Calculated properties

- silyl-transfer reaction TaF₅ + Si₂H₆ → Ta(SiH₃)F₄ + SiH₃F in the gas phase: ωB97X-D3(BJ) Ta-Si distance (new bond in the first product) 2.62 Å, Ta-Si Mayer bond order (new bond in the first product) 0.99, Hirshfeld charge on the Ta in the first product 0.83 e, Si-F distance (new bond in the second product) 1.61 Å, Si-F Mayer bond order (new bond in the second product) 1.06, Hirshfeld charge on the Si in the second product 0.43 e